First-principles data

cation-codoped polar orthorhombic HfO2 containing La (3.12% of cation sites) and Ta (3.12% of cation sites) (stress-free, one quasi-random Hf30LaTaO64 cell, uniform polarization reversal with the polar and spacer layers swapping roles) was studied in PBEsol (remark: not checked against measurements), where its energy of the reversed state relative to the start, with the dopants left in place equals 0.2 meV per formula unit and its spontaneous polarization (half the charge switched along c) equals 53.4 μC/cm². Within r2SCAN+rVV10, polar orthorhombic (Pca21) HfO2 with Mn on 3.12% of the cation sites and compensating vacancies on 1.56% of the O sites (stress-free, one quasi-random Hf31MnO63 cell, uniform polarization reversal with the polar and spacer layers swapping roles) (remark: not checked against measurements) is found to have an energy of the reversed state relative to the start, with the dopants left in place of 16.2 meV per formula unit and a spontaneous polarization (half the charge switched along c) of 51.4 μC/cm². Within LDA, vacancy-compensated Ca-doped Pca2₁ HfO2, Ca on 3.12% of cation sites and vacancies on 1.56% of O sites ((111) film at 0% biaxial strain, one quasi-random Hf31CaO63 cell, uniform polarization reversal with the polar and spacer layers swapping roles) (remark: not checked against measurements) is found to have an energy of the reversed state relative to the start, with the dopants left in place of 20.4 meV per formula unit and a spontaneous polarization (half the charge switched along c) of 52.9 μC/cm². polar orthorhombic (Pca21) HfO2 with Nb on 12.5% of the cation sites and N on 6.25% of the anion sites (stress-free, one quasi-random Hf28Nb4O60N4 cell, uniform polarization reversal with the polar and spacer layers swapping roles) was studied in LDA (remark: not checked against measurements), where its energy of the reversed state relative to the start, with the dopants left in place equals 43.5 meV per formula unit and its spontaneous polarization (half the charge switched along c) equals 59.0 μC/cm². Pca21-phase HfO2 doped with 6.25% Y and 3.12% Ce (cation-site basis) and containing 1.56% compensating O vacancies (O-site basis) (stress-free, one quasi-random Hf29Y2CeO63 cell, uniform polarization reversal with the polar and spacer layers swapping roles) was studied in r2SCAN (remark: not checked against measurements), where its energy of the reversed state relative to the start, with the dopants left in place equals 19.9 meV per formula unit and its spontaneous polarization (half the charge switched along c) equals 44.8 μC/cm². Within PBEsol, Pca21-phase HfO2 doped with 3.12% Al and 3.12% Gd (cation-site basis) and containing 1.56% compensating O vacancies (O-site basis) (stress-free, one quasi-random Hf30AlGdO63 cell, uniform polarization reversal with the polar and spacer layers swapping roles) (remark: not checked against measurements) is found to have an energy of the reversed state relative to the start, with the dopants left in place of 21.1 meV per formula unit and a spontaneous polarization (half the charge switched along c) of 47.9 μC/cm². cation-codoped polar orthorhombic Hf0.5Zr0.5O2 containing La (3.12% of cation sites) and Ta (3.12% of cation sites) (stress-free, one quasi-random Hf15Zr15LaTaO64 cell, uniform polarization reversal with the polar and spacer layers swapping roles) was studied in LDA (remark: not checked against measurements), where its energy of the reversed state relative to the start, with the dopants left in place equals -0.8 meV per formula unit and its spontaneous polarization (half the charge switched along c) equals 55.6 μC/cm². cation-codoped polar orthorhombic Hf0.5Zr0.5O2 containing Y (12.5% of cation sites) and Nb (12.5% of cation sites) (stress-free, one quasi-random Hf12Zr12Y4Nb4O64 cell, uniform polarization reversal with the polar and spacer layers swapping roles) was studied in r2SCAN (remark: not checked against measurements), where its energy of the reversed state relative to the start, with the dopants left in place equals -7.4 meV per formula unit and its spontaneous polarization (half the charge switched along c) equals 49.7 μC/cm². Within PBEsol, polar orthorhombic (Pca21) HfO2 with uncompensated vacancies on 1.56% of the O sites ((111) film at +2% biaxial strain, Hf32O63 cell, uniform polarization reversal with the polar and spacer layers swapping roles) (remark: not checked against measurements) is found to have an energy of the reversed state relative to the start, with the dopants left in place of 8.3 meV per formula unit and a spontaneous polarization (half the charge switched along c) of 49.8 μC/cm². Within PBEsol, ZrO2:(Sc,F) in the polar Pca2₁ phase, 3.12% cation-site Sc and 1.56% anion-site F (stress-free, one quasi-random Zr31ScO63F cell, uniform polarization reversal with the polar and spacer layers swapping roles) (remark: not checked against measurements) is found to have an energy of the reversed state relative to the start, with the dopants left in place of 16.6 meV per formula unit and a spontaneous polarization (half the charge switched along c) of 53.3 μC/cm². cation-codoped polar orthorhombic Hf0.5Zr0.5O2 containing Sc (6.25% of cation sites) and Ta (6.25% of cation sites) (stress-free, one quasi-random Hf14Zr14Sc2Ta2O64 cell, uniform polarization reversal with the polar and spacer layers swapping roles) was studied in r2SCAN+rVV10 (remark: not checked against measurements), where its energy of the reversed state relative to the start, with the dopants left in place equals 0.8 meV per formula unit and its spontaneous polarization (half the charge switched along c) equals 53.9 μC/cm². Within r2SCAN+rVV10, the polar Pca2₁ phase of Hf0.5Zr0.5O2 with 9.38 cat.% Ce (stress-free, one quasi-random Zr15Hf14Ce3O64 cell, uniform polarization reversal with the polar and spacer layers swapping roles) (remark: not checked against measurements) is found to have an energy of the reversed state relative to the start, with the dopants left in place of 0.0 meV per formula unit and a spontaneous polarization (half the charge switched along c) of 49.7 μC/cm². polar orthorhombic (Pca21) ZrO2 with Ge on 6.25% of the cation sites and uncompensated vacancies on 1.56% of the O sites (stress-free, one quasi-random Zr30Ge2O63 cell, uniform polarization reversal through the tetragonal structure) was studied in LDA (remark: not checked against measurements), where its energy of the reversed state relative to the start, with the dopants left in place equals 22.1 meV per formula unit and its spontaneous polarization (half the charge switched along c) equals 45.7 μC/cm². polar orthorhombic HfO2 containing Si on 12.5% of the cation sites in a planar arrangement, adjacent cation planes normal to the a axis being filled in turn (stress-free, Hf28Si4O64 cell, uniform polarization reversal with the polar and spacer layers swapping roles) was studied in LDA (remark: not checked against measurements), where its energy of the reversed state relative to the start, with the dopants left in place equals 26.5 meV per formula unit and its spontaneous polarization (half the charge switched along c) equals 40.0 μC/cm². polar orthorhombic (Pca21) HfO2 with Lu on 6.25% of the cation sites and compensating vacancies on 1.56% of the O sites (stress-free, one quasi-random Hf30Lu2O63 cell, uniform polarization reversal with the polar and spacer layers swapping roles) was studied in r2SCAN (remark: not checked against measurements), where its energy of the reversed state relative to the start, with the dopants left in place equals 13.3 meV per formula unit and its spontaneous polarization (half the charge switched along c) equals 48.1 μC/cm². Within r2SCAN, cation-codoped polar orthorhombic ZrO2 containing Lu (6.25% of cation sites) and Ta (6.25% of cation sites) (stress-free, one quasi-random Zr28Lu2Ta2O64 cell, uniform polarization reversal with the polar and spacer layers swapping roles) (remark: not checked against measurements) is found to have an energy of the reversed state relative to the start, with the dopants left in place of -1.3 meV per formula unit and a spontaneous polarization (half the charge switched along c) of 51.6 μC/cm².